Crystal  Space group  System  Method  Remark  Result  experiment
yttrium scandium sulfide (YSc2S3)  P-3m1  -3% strain along [11-20], no Poisson relaxation  DFT (PBEsol)  -  electronic DOS in a window of about ±0.2 eV centered on the Fermi energy 0.444 states/eV per atom; strain-induced change in total energy 9.910 meV per atom; uniaxial stress (tension positive) -5.844 GPa  -
BaAuCdGe2  I-4m2  -  rSCAN  -  electronic DOS in a window of about ±0.2 eV centered on the Fermi energy 0.267 states/eV per atom  -
TaCr2BC  Pmc21  -  HSE06 hybrid DFT  -  electronic DOS in a window of about ±0.2 eV centered on the Fermi energy 0.450 states/eV per atom  -
Ni-Ag-Sn compound NiAgSn2  P21/m  -  DFT (PBEsol)  -  electronic DOS in a window of about ±0.2 eV centered on the Fermi energy 0.376 states/eV per atom  -
Pd-Au-Sn compound PdAuSn6  R-3  constrained to the NiAuSn6 lattice  rSCAN  -  electronic DOS in a window of about ±0.2 eV centered on the Fermi energy 0.382 states/eV per atom  -
T′-La2CuO4  -  -  r2SCAN meta-GGA  -  electronic DOS in a window of about ±0.2 eV centered on the Fermi energy 0.107 states/eV per atom  -
Mn  P63/mmc  at 10 GPa, starting from the P63/mmc structure  DFT-LDA  -  electronic DOS in a window of about ±0.2 eV centered on the Fermi energy 1.242 states/eV per atom  -
NiGaGe2O6  R3  constrained to the NiGaPb2O6 lattice  DFT (PBEsol)  -  electronic DOS in a window of about ±0.2 eV centered on the Fermi energy 0.329 states/eV per atom; spin polarization ratio near the Fermi energy -53.92 %; largest single-site spin moment (m_max) 1.449 Bohr magnetons  -
WTiS2Se2  P-6m2  -  DFT-LDA  doubtful: the average over energy may be far from the value at the Fermi level itself, and can even change the other way  electronic DOS in a window of about ±0.2 eV centered on the Fermi energy 0.396 states/eV per atom  -
hafnium zirconium nitride (HfZr3N4)  C2/m  under uniaxial strain of -1.5% in the [100] direction  r2SCAN meta-GGA  -  electronic DOS in a window of about ±0.2 eV centered on the Fermi energy 0.306 states/eV per atom; strain-induced change in total energy 3.011 meV per atom; uniaxial stress (tension positive) -5.114 GPa  -
Mn-Fe-Ni compound MnFe2Ni  P4/mmm  -  PBEsol+SOC  doubtful  electronic DOS in a window of about ±0.2 eV centered on the Fermi energy 1.086 states/eV per atom; largest single-site spin moment (m_max) 1.810 Bohr magnetons; maximum magnitude of the site-projected orbital moment 0.044 Bohr magnetons  -
PdAu2AgIn2  R3m  -  DFT-LDA  -  electronic DOS in a window of about ±0.2 eV centered on the Fermi energy 0.395 states/eV per atom  -
Ca2Ti2O5  P4/mmm  -  PBEsol+SOC  -  electronic DOS in a window of about ±0.2 eV centered on the Fermi energy 0.360 states/eV per atom  -
Sc2TeS  R3m  +2% isotropic strain within the (10-10) plane  DFT-LDA  doubtful: the k-mesh, or the interpolation on it, may be too coarse  electronic DOS in a window of about ±0.2 eV centered on the Fermi energy 0.253 states/eV per atom; average vF 2.631 10⁵ m/s  -
molybdenum gallium carbide (Mo2GaC)  P-6m2  -  DFT (PBEsol)  -  electronic DOS in a window of about ±0.2 eV centered on the Fermi energy 0.581 states/eV per atom; average vF 3.751 10⁵ m/s; relative energy E_rel (reference: P63/mmc structure) 67.87 meV per atom  -
Sr2Zn4Ga3Sn  P-4m2  at 6 GPa  HSE06 hybrid DFT  -  electronic DOS in a window of about ±0.2 eV centered on the Fermi energy 0.284 states/eV per atom  -
Ni-Zn-Al compound Ni3ZnAl2  P4/mmm  -  SG4  -  electronic DOS in a window of about ±0.2 eV centered on the Fermi energy 0.464 states/eV per atom  -
Ru-Ir-Co compound Ru3Ir4Co  Amm2  under uniaxial strain of +3% in the [100] direction  MVS  -  electronic DOS in a window of about ±0.2 eV centered on the Fermi energy 1.109 states/eV per atom  -
hafnium vanadium carbide (HfV2C2)  Immm  -  HSE06 hybrid DFT  -  electronic DOS in a window of about ±0.2 eV centered on the Fermi energy 0.262 states/eV per atom; Hill shear modulus 161.2 GPa; modulus of elasticity (Hill average) 388.7 GPa; polycrystalline Poisson's ratio ν (Hill average) 0.205; polycrystalline P-wave velocity 7.141 km s⁻¹; transverse sound velocity vt of the polycrystalline aggregate 4.349 km s⁻¹  -
Mg3Ru2In2  R-3m  -  BEEF-vdW  -  electronic DOS in a window of about ±0.2 eV centered on the Fermi energy 0.376 states/eV per atom  -
Sc-Rh-Pd-Ga compound Sc3RhPd2Ga3  P-62m  -  DFT (PBEsol)  -  electronic DOS in a window of about ±0.2 eV centered on the Fermi energy 0.660 states/eV per atom  -
hafnium nitride (HfN)  P63/mmc  relaxed from the NiAs structure type  DFT (PBEsol)  -  electronic DOS in a window of about ±0.2 eV centered on the Fermi energy 0.375 states/eV per atom; average vF 4.946 10⁵ m/s; Hill shear modulus 142.0 GPa; modulus of elasticity (Hill average) 361.3 GPa; elastic stiffness coefficient c11 467.3 GPa; elastic stiffness coefficient c12 130.6 GPa  HfN (Fm-3m): Young's modulus 420 GPa (ceramic, 298 K, 5% porosity); HfN (cubic, Fm-3m): shear modulus 202 GPa
Ca-Rh-Sn compound CaRh2Sn7  I4/mmm  -  r2SCAN+rVV10  -  electronic DOS in a window of about ±0.2 eV centered on the Fermi energy 0.401 states/eV per atom  -
InSb  P63/mmc  at 1 GPa  HSE06 hybrid DFT  -  electronic DOS in a window of about ±0.2 eV centered on the Fermi energy 0.396 states/eV per atom  -
silver telluride (Ag2Te3)  Fdd2  -  DFT (PBEsol)  -  electronic DOS in a window of about ±0.2 eV centered on the Fermi energy 0.118 states/eV per atom  -
Rh4Co2In2BC  I4/mmm  -  vdW-DF-C09  -  electronic DOS in a window of about ±0.2 eV centered on the Fermi energy 0.618 states/eV per atom; spin polarization ratio near the Fermi energy -43.33 %; largest single-site spin moment (m_max) 0.431 Bohr magnetons  -
Nb-V compound NbV5  P-3m1  under uniaxial strain of -2% in the [0001] direction  WC  -  electronic DOS in a window of about ±0.2 eV centered on the Fermi energy 1.612 states/eV per atom  -
SrRu2Ge2  I4/mmm  -  DFT (PBEsol)  -  electronic DOS in a window of about ±0.2 eV centered on the Fermi energy 0.467 states/eV per atom; Hill shear modulus 55.59 GPa; modulus of elasticity (Hill average) 138.7 GPa; elastic stiffness coefficient c11 179.4 GPa; elastic stiffness coefficient c12 53.96 GPa; elastic stiffness coefficient c13 61.87 GPa  -
tin germanide (Sn3Ge2)  Cm  -  DFT-LDA  -  electronic DOS in a window of about ±0.2 eV centered on the Fermi energy 0.427 states/eV per atom  -
Hf-Ta-Cr compound HfTa3Cr4  P4/mmm  -  SG4  -  electronic DOS in a window of about ±0.2 eV centered on the Fermi energy 1.308 states/eV per atom  -
platinum niobium selenide (PtNb2Se6)  C2/m  at 2 GPa  GFN1-xTB (tight binding)  -  electronic DOS in a window of about ±0.2 eV centered on the Fermi energy 0.428 states/eV per atom  -
CdSnSSe  Pmm2  at 4 GPa  rVV10  -  electronic DOS in a window of about ±0.2 eV centered on the Fermi energy 0.233 states/eV per atom  -